Simulation summary

[DFT (PBEsol)] Ce2NAs [P3m1]: volume = 25.0 Å³/atom
[PET-OMat-S (machine-learned potential)] ZrCr₂N₃ [I4/mmm] (remark: not the ground state): bulk modulus = 172 GPa